Computed values

formula & symmetry & case & method & local magnetic moment on Ti [μB] & Ω$_{rel}$ [Å³] & minimum Ti-C distance [Å] \\
\hline
trigonal CTa$_2$ & P$\bar{3}$m1 & Ti$_\text{Ta}$ & DFT (r2SCAN) & 0 & -1.4 & 2.17 \\